According to HSE06, Li5PSe [P4/mmm] (on the lattice of Li5PS) has a calculated energy band gap of 2.08 eV.
At the r2SCAN level, LaYS2 [R3m] shows a calculated energy band gap of 0.00 eV.
At the revPBE0 level, In4AlAs5 [Imm2] shows a calculated energy band gap of 1.33 eV.
According to MS0, Al5As3Sb2 [R3m] has a calculated energy band gap of 1.25 eV.